crystal  symmetry  method  total magnetic moment per atom [Bohr magnetons per atom]
Ag2MnO3  R-3m  r²SCAN+U  0.50